- Na3As (space group Fm-3m), uniaxial strain ε = -1.5% along [110]: optB88-vdW energy relative to the unstrained cell 0.472 meV/atom, uniaxial stress, positive in tension -0.464 GPa
- GeSb2STe3, sheet, uniaxial strain of +1.5% in the sheet plane, transverse to the shortest primitive vector: r2SCAN energy relative to the unstrained cell 0.751 meV/atom, uniaxial stress, positive in tension 0.811 N/m
- TaW6Mo (space group R-3m), +2.25% shear deformation between [0001] and [1-100]: EAM (force field) energy relative to the unstrained cell 3.517 meV/atom, shear stress 3.116 GPa
- α-Si3N4, +0.5% isotropic strain within the (11-20) plane: PBEsol energy relative to the unstrained cell 0.751 meV/atom, mean in-plane stress, positive in tension 2.271 GPa
- ordered Cd0.5Hg0.5Se (space group R3m), -2% isotropic strain within the (0001) plane: Stillinger-Weber (force field) energy relative to the unstrained cell 7.194 meV/atom, mean in-plane stress, positive in tension -2.108 GPa
- GaAl2As3 (space group Imm2), +3% isotropic strain within the (001) plane: PET-MAD-S 1.6 (machine-learned potential) energy relative to the unstrained cell 12.87 meV/atom, mean in-plane stress, positive in tension 2.955 GPa
- RuCoCuAl3 (space group Amm2), uniaxial strain ε = -1.2% along [100]: CHGNet 0.3.0 (machine-learned potential) energy relative to the unstrained cell 0.549 meV/atom, uniaxial stress, positive in tension -1.093 GPa
- ordered Hf0.5Zr0.5O2 (space group P-4m2), -1.6% isotropic strain within the (001) plane: PBE energy relative to the unstrained cell 10.32 meV/atom, mean in-plane stress, positive in tension -9.474 GPa